DFT results

IrPd3 (space group I4/mmm), (100) surface, 5.8 Å film by r²SCAN → DOS within ~0.2 eV of E_F 1.693 states/eV per atom
kotulskite (PdTe) (space group P63/mmc) by HSE03 → DOS within ~0.2 eV of E_F 0.421 states/eV per atom, Fermi velocity averaged over the Fermi surface 6.824 10⁵ m/s
Ag₉Cu (space group C2/m, #12) by HISS → DOS within ~0.2 eV of E_F 0.224 states/eV per atom
V₃Ru (space group Fm3̄m, #225), (110) surface plane, 8.4 Å thin film by r²SCAN → DOS within ~0.2 eV of E_F 1.001 states/eV per atom
MgSc₄Ag (space group P4/mmm, #123), (110) surface plane, 9.2 Å thin film by GGA-PBEsol → DOS within ~0.2 eV of E_F 1.649 states/eV per atom
Ti₂Nb₃Ru₅ (space group C2/m, #12) by GGA-PBEsol → DOS within ~0.2 eV of E_F 0.697 states/eV per atom, G_VRH 85.52 GPa, Hill Young's modulus E_H 230.0 GPa, Poisson's ratio (Hill) 0.345, v_L (polycrystal) 6.069 km/s, v_t (polycrystal) 2.955 km/s
Mn₂Ga₅ (space group P4/mbm, #127), (100) surface plane, 13.0 Å thin film by GGA-PBEsol → DOS within ~0.2 eV of E_F 0.460 states/eV per atom, spin polarisation of the electronic states near the Fermi level -17.91 %, highest spin magnetic moment among all atomic sites 2.800 μB
Sr2MgIn2 (space group P4/mbm), (100) surface, 7.9 Å film by HSE → DOS within ~0.2 eV of E_F 0.616 states/eV per atom
La₂Sb (space group P4/nmm, #129), (101) surface plane, 12.3 Å thin film by GGA-PBEsol (remark: doubtful) → DOS within ~0.2 eV of E_F 1.361 states/eV per atom
Nb₂Sn (space group I4/mmm, #139), (001) surface plane, 18.1 Å thin film by HSE → DOS within ~0.2 eV of E_F 0.596 states/eV per atom
Pd₂ZnIn (space group Fm3̄m, #225), (110) surface plane, 11.1 Å thin film by r2SCAN+D3(BJ) (remark: doubtful) → DOS within ~0.2 eV of E_F 0.388 states/eV per atom
Zr₄TiIn₃ (space group I4/mmm, #139), (100) surface plane, 6.5 Å thin film by r²SCAN → DOS within ~0.2 eV of E_F 1.263 states/eV per atom